First-principles data

Compound  Space group  System  Functional  Result
LaFe4Al8  #139  pressurized to 5 GPa  MVS  density of states within about 0.4 eV of the Fermi level 0.527 states/eV per atom; spin polarisation near the Fermi level -45.72 %; largest spin moment on one atom 2.400 μB
TiCoSi  Pnma  at 8 GPa  MN15-L  density of states within about 0.4 eV of the Fermi level 0.676 states/eV per atom
GeIn4STe6  P-3m1  -  OFR2  density of states within about 0.4 eV of the Fermi level 0.306 states/eV per atom
HfCrAl6  #123  magnetic configuration: parallel  SOGGA  density of states within about 0.4 eV of the Fermi level 0.429 states/eV per atom; spin polarisation near the Fermi level 6.09 %; largest spin moment on one atom 1.876 μB
In2B4PSb5  #156  (0001) biaxial strain, ε∥ = +1.5%, ε⊥ = 0  rev-vdW-DF2  density of states within about 0.4 eV of the Fermi level 0.352 states/eV per atom; mean in-plane stress, positive in tension 2.395 GPa
ordered EuMg0.25Zn0.75Ge  #44  -  HSE06  density of states within about 0.4 eV of the Fermi level 0.143 states/eV per atom; spin polarisation near the Fermi level 51.95 %; largest spin moment on one atom 6.952 μB
Sc4BiSe3  #47  -  HSEsol  density of states within about 0.4 eV of the Fermi level 0.460 states/eV per atom
Pb3Sn2HgTe6  #12  -  PBEsol  density of states within about 0.4 eV of the Fermi level 0.265 states/eV per atom